Calculated properties

According to PBEsol, a neutral interstitial hydrogen atom (H_i) in CoNiSi4 (space group P4/mmm) (24 atoms per supercell, pure elements as reference) has a formation energy E_f of 0.9 eV.

According to PBE+D3(BJ), a neutral cadmium-site vacancy (VCd) in CdP2 (space group Pna2_1) (24-atom supercell, P-rich conditions) (remark: doubtful: it includes the strain energy of another functional's geometry) has a formation energy E_f of 2.6 eV.

According to r²SCAN, a neutral silver-site vacancy (VAg) in Ta2AgAl5 (space group P4/mmm) (32 atoms per supercell, pure elements as reference) has a formation energy E_f of 0.7 eV.

At the rev-vdW-DF2 level, a neutral sulfur-on-molybdenum antisite (SMo) in WMoS4 (space group P-3m1) (48 atoms per supercell, pure elements as reference) (remark: doubtful: it includes the strain energy of another functional's geometry) shows a formation energy E_f of 5.9 eV.